First-principles data

a (100)-oriented tetragonal In2GaP2As surface in I-4m2 (6.1 Å film) was studied in r2SCAN, where its E_surf equals 0.74 J m-2.